| Compound | Space group | System | Method | Surface energy [J/m2] |
|---|---|---|---|---|
| (10-1) monoclinic Na<sub>2</sub>Pr<sub>4</sub>O<sub>2</sub>Cl<sub>9</sub> surface | #11 | 2 Cl termination above Cl | DFT (r2SCAN) | 0.23 |
| CuGaSeS | Cc | (010) surface, ending in GaSeS over Cu | DFT (r2SCAN) | 0.46 |
| La2RhAl3 | P63/mmc | (10-10) surface, ending in 2 La over Al | DFT (r2SCAN) | 1.03 |
| (100) monoclinic Ca<sub>2</sub>Rh<sub>3</sub>O<sub>8</sub> surface | #12 | Ca termination above 4 O | DFT (r2SCAN) | 0.90 |